Simulation summary

| Formula | Symmetry | System | Functional | Remark | Result | measured |
|---|---|---|---|---|---|---|
| MgRb₂CsBr₅ | Immm | -0.75% biaxial strain in the (100) plane | DD-r²SCANH+SOC | - | theoretical band gap 6.8 eV | - |
| CoZn₃N | P4/mmm | -2% uniaxial strain along [001] | PBEsol | without LO-TO splitting | maximum zone-center phonon frequency (no LO-TO splitting) 833 1/cm | - |
| Fe2CoPt3 | P2/m | - | PBEsol+SOC | - | theoretical band gap 0.0 eV | - |
| L12 zirconium trialuminide | Pm3̄m | at 3 GPa | HISS | without LO-TO splitting | maximum zone-center phonon frequency (no LO-TO splitting) 353 1/cm | - |
| InFrO₂ | I4̄2d | +2% uniaxial strain along [100] | PBEsol | - | strain energy E_s 1.621 meV atom⁻¹; uniaxial normal stress (compression negative) 1.280 GPa | - |
| Bi2In2SO5 | P1 | - | r2SCAN | - | atomic volume 16 Å³/atom | - |
| CuCeGe | P6₃/mmc | +1.6% biaxial strain in the (0001) plane | PET-OMat-S (machine-learned potential) | without LO-TO splitting | maximum zone-center phonon frequency (no LO-TO splitting) 210 1/cm | - |
| W2CSe2 | R-3m | - | SCAN+rVV10 | - | atomic volume 17 Å³/atom | - |
| VAg₃Te₄ | P4̄3m | - | PBEsol | doubtful | ε_∞ (isotropic average) 9.404; orientation-averaged phonon thermal conductivity at room temperature 2.014 W/m·K; average lattice thermal conductivity of the isotopically pure crystal at room temperature 2.025 W/m·K; isotropically averaged refractive index n(λ → ∞) 3.067 | - |
| Hf₂B₃C | Imm2 | on the lattice of Y2B3C | PET-OMAD-S (machine-learned potential) | - | lowest zone-centre optic mode frequency (negative when imaginary) 90.58 1/cm | - |
| VMgO₃ | Cmcm | +1.6% biaxial strain in the (100) plane | PBEsol+U | - | maximum spin magnetic moment on a single atom 1.044 μ_B | - |
| cubic strontium chloride | - | -1.2% biaxial strain in the (111) plane | HSE06 | - | theoretical E_g^dir 6.815 eV | unstrained SrCl2 (Fm-3m): band gap 7.5 eV |
| Co₃Ir₅ | P4/mmm | - | BEEF-vdW | - | magnetization M 0.5 μB/atom | - |
| HgSb₂Se₂Cl₂ | C2/m | +2.4% biaxial strain in the (001) plane, other dimensions held | optB88-vdW | - | strain energy E_s 6.624 meV atom⁻¹; ⟨σ_∥⟩ (tension positive) 1.505 GPa | - |
| Al₂AgCuMg₂ | C2/m | - | GAM | - | DOS within ~0.4 eV of E_F 0.272 states/eV per atom; maximum zone-centre phonon frequency ω_max of the modelled cell 463.3 1/cm | - |
| BiLuSrBaO₆ | F4̄3m | - | PBEsol | - | ε_∞ (isotropic average) 4.965; isotropically averaged refractive index n(λ → ∞) 2.228; refractive index difference n_e − n_o 0.000 | - |
| Be₃CdSeTe₃ | R3m | at 2 GPa | PBEsol | - | ε(0) 9 | - |
| PbLaAuSeTe2 | Cmcm | - | HSE06 | - | E_f -1.0 eV/atom | - |
| SnGe₂SeTeS | Cm | - | HSE06 | doubtful: it relaxed to a cell whose proportions differ from the given one's by over 8% | E_f -0.2 eV/atom | - |
| Pt₂HfB₂ | I4/mmm | - | r2SCAN | - | mass density 15.63 g/cm^3; average nearest-neighbor distance 2.161 Å; unit-cell edge length a 3.723 Å; lattice parameter c 9.045 Å; mean bond length between the Pt site and its 4 nearest neighbours 2.342 Å | - |
| Ru₉MoTi₂ | P3̄m1 | - | r2SCAN | without LO-TO splitting | maximum zone-center phonon frequency (no LO-TO splitting) 226 1/cm | - |
| ordered AgGe₀.₅Sn₀.₅ | P4/mmm | - | LDA | - | E_f 0.1 eV/atom | - |
| Ga₂NAs | P3m1 | +0.5% biaxial strain in the (0001) plane | rMS-RPBEl | - | theoretical band gap 0.0 eV | - |
| SnIn₃AgAu | Pmm2 | - | PET-MAD-S 1.6 (machine-learned potential) | - | lowest zone-centre optic mode frequency (negative when imaginary) 38.58 1/cm | - |